First-principles data

Fe₂Pt₃Al in Cmmm, orthorhombic by PBEsol (remark: without LO-TO splitting) => highest phonon wavenumber at q = 0 (without LO–TO splitting) 326 cm^-1
CdZn2Te3 in P3m1, neutral Cd vacancy (site 1 of 2), 36-atom cell by PBEsol => calculated largest Eg near the Fermi energy 0.631 eV, calculated ε(lowest unoccupied) − ε(highest occupied) 0.000 eV
AgIn₈ in I4/mmm, tetragonal, (100) facet, film thickness 19.6 Å by r²SCAN+rVV10 => density of electronic states g(E) within roughly 0.2 eV on either side of the Fermi level 0.385 states/eV per atom
PtPd₄Se₈ in R-3m, rhombohedral, neutral point defect V_Pt, simulation box of 52 atoms by r²SCAN+SOC (remark: doubtful) => density of electronic states g(E) within roughly 0.4 eV on either side of the Fermi level 0.375 states/eV per atom
ordered CaGa₁.₅Al₀.₅ in Cm, monoclinic, (010) facet, film thickness 6.7 Å by r2SCAN (remark: doubtful) => density of electronic states g(E) within roughly 0.2 eV on either side of the Fermi level 0.484 states/eV per atom
RuIrPd in P3m1, trigonal, (11-20) facet, film thickness 4.1 Å by r²SCAN+SOC => density of electronic states g(E) within roughly 0.2 eV on either side of the Fermi level 1.385 states/eV per atom
LaPd₂Al₄Si in P4/nmm, tetragonal, neutral point defect V_Pd (8-fold site), simulation box of 32 atoms by WC => density of electronic states g(E) within roughly 0.4 eV on either side of the Fermi level 0.380 states/eV per atom
YGaN2 in P3m1, (11-20) surface, 7.0 Å film by PBEsol => E_surf 0.9 J/m^2
La₂ScInO₆ in P2₁/c, monoclinic, (010) facet, film thickness 8.5 Å by r²SCAN+D3(BJ)-ATM => ionisation energy 5.9 eV
Mg2SnSiAs4 in I-4 by PBEsol => calculated largest Eg near the Fermi energy 1.036 eV, calculated ε(lowest unoccupied) − ε(highest occupied) 1.036 eV
Pd₄Ag in Immm, orthorhombic, (001) facet, film thickness 6.9 Å by PBEsol => E_surf 2.0 J/m^2
MgZn₂Al₃Sb₃Te₃ in Cm, monoclinic by PBEsol => mean nearest-neighbour (NN) distance of zinc for a coordination number of 4 2.645 Å, mean nearest-neighbour (NN) distance of magnesium for a coordination number of 4 2.782 Å
Cs₂BiF₆ in Fm-3m, cubic, (111) facet, film thickness 21.5 Å by PBEsol => E_surf 0.0 J/m^2
SrS2O6 in R3 by r²SCAN+D3(BJ) (remark: doubtful) => directionally averaged hole effective mass (harmonic mean) 2.083 m_0
ordered Sn₀.₄Ge₀.₂Si₀.₄ in Imm2, orthorhombic, point defect In_Si (site 4 of 4), doped with 25% indium by PBEsol => density of electronic states g(E) within roughly 0.4 eV on either side of the Fermi level 0.190 states/eV per atom
LaAu2Zn2 in I4/mmm by r2SCAN => lattice parameter along the a axis 4.155 Å, c 12.08 Å